Within r2SCAN, a substitutional Li impurity at the Zn site (LiZn) (site 5 of 7) in Zn11HfMg in #2 (1 in 22) is found to have a substitution energy of -0.20 eV. A substitutional Ni impurity at the Rh site (NiRh) (next to 6 Al and 3 U) in AlRhU in #189 (1 in 9) was studied in HSE06 (remark: doubtful: it includes the strain energy of another functional's geometry), where its substitution energy equals 1.26 eV. Within PBEsol, a substitutional Cl impurity at the F site (ClF) (next to 1 Fe and 2 Mg) in FeMgF4 in #15 (1 in 16) is found to have a substitution energy of 2.63 eV. Within r2SCAN+rVV10, Au substituting for Al in NbRu2Al in Fm-3m (1 in 8) is found to have a substitution energy of 3.08 eV. P substituting for Se in Pb4SSeTe2 in R-3m (1 in 4) was studied in r2SCAN+rVV10, where its substitution energy equals 1.89 eV. Within PET-OMAD-S (machine-learned potential), a substitutional Au impurity at the Zn site (AuZn) in ZnAg3La4 in #123 (1 in 4) is found to have a substitution energy of -0.99 eV. Within r2SCAN+SOC, a substitutional Sr impurity at the Sc site (SrSc) in IrSc2O6 in #136 (1 in 8) (remark: doubtful: it includes the strain energy of another functional's geometry) is found to have a substitution energy of 4.42 eV. A substitutional Sn impurity at the Ga site (SnGa) (next to 1 Ga and 3 Te) in a sheet of ordered GaTe0.5S0.5 (1 in 18) was studied in HSE06 (remark: doubtful: it includes the strain energy of another functional's geometry), where its substitution energy equals 1.63 eV. Cr substituting for Mo in Nb4MoSi3 in C2/c (1 in 4) was studied in r2SCAN, where its substitution energy equals 0.48 eV. Within HSE06, a substitutional Na impurity at the Rb site (NaRb) in PdKRbBr4 in #47 (1 in 8) is found to have a substitution energy of 0.77 eV. Within r2SCAN+rVV10, Ga substituting for Ni in L12 MnNi3 in Pm-3m (1 in 24) is found to have a substitution energy of -0.67 eV. A substitutional Br impurity at the Se site (BrSe) (site 1 of 9) in ordered HfSe1.8Te0.2 in #156 (1 in 27) was studied in PET-OMat-S (machine-learned potential) (remark: doubtful: it includes the strain energy of another functional's geometry), where its substitution energy equals -0.07 eV. Within r2SCAN, Ba substituting for Sr in SrIrRh2Ga4 in R-3m (1 in 4) is found to have a substitution energy of 0.21 eV. Within MS-PBEl, a substitutional In impurity at the Ag site (InAg) (site 2 of 3) in Ag5Pd3 in #65 (1 in 20) (remark: doubtful: it includes the strain energy of another functional's geometry) is found to have a substitution energy of -1.38 eV. Within LDA, a substitutional Bi impurity at the P site (BiP) in Co2YP2 in #164 (1 in 12) (remark: doubtful: it includes the strain energy of another functional's geometry) is found to have a substitution energy of 3.36 eV. Within PBEsol, a substitutional W impurity at the Ti site (WTi) in ordered Hf0.5Ti0.5CuGe2 in #99 (1 in 4) is found to have a substitution energy of 1.63 eV.